Simulation summary

r2SCAN+rVV10 gives Ta(NMe2)5 adsorbed on bare InP(110) (coverage 0.68 per nm², intact) a shortest bond from adsorbate Ta to surface P of 2.87 Å, a shortest bond from adsorbate N to surface In of 2.25 Å, a largest change in Ta-N bond length on adsorption of 0.336 Å, a largest change in C-N bond length on adsorption of 0.030 Å and a largest change in C-H bond length on adsorption of 0.018 Å.